Calculated properties

HSE06 hybrid DFT gives the (100) surface of Co3Ag2Cu2 [I4mm] (5.3 Å film) a work function of 4.16 eV.
v2-sregTM predicts that Nb2Cu (101) [No. 140] (13.3 Å thick film) has a work function of 4.23 eV.